Calculated properties

- tetragonal rubidium sodium indium silicide RbNaIn2Si2 in #99, with the lattice vectors of KNaIn2Si2: PBEsol density of states within about 0.2 eV of the Fermi energy 0.183 states/eV per atom
- trigonal VTiSiC3 in #156, sheared by +3.6% between the [11-20] and [1-100] axes: HISS density of states within about 0.2 eV of the Fermi energy 0.221 states/eV per atom, E_strained − E_unstrained 5.705 meV/atom, stress in shear 4.496 GPa
- trigonal TaReS3Te in #156: SCAN+rVV10 density of states within about 0.2 eV of the Fermi energy 0.657 states/eV per atom
- trigonal scandium sulfide Sc2S in #164: LAK density of states within about 0.2 eV of the Fermi energy 1.080 states/eV per atom, average Fermi velocity 2.500 10⁵ m/s